{"formula": "ordered Sr0.75Ca0.25Pb3", "sg": "No. 229", "xc": "PET-OMAD-S (machine-learned potential)", "bulk elastic modulus [GPa]": 38}
{"formula": "ordered Hf0.5Zr0.5WN2O2", "sg": "No. 8", "xc": "DFT (PBEsol)", "mean atomic volume [Å3/atom]": 13.8}
{"formula": "ordered Zr0.5Ti0.5C", "sg": "No. 123", "case": "neutral carbon-site vacancy (next to 4 Ti and 2 Zr), 32-atom cell", "xc": "DFT (LDA)", "density of electronic states g(E) within roughly 0.4 eV on either side of the Fermi level [states/eV per atom]": 0.267}
{"formula": "ordered CdS0.5Se0.5", "sg": "No. 156", "xc": "HSE06@PBE", "calculated E_g^dir [eV]": 1.498}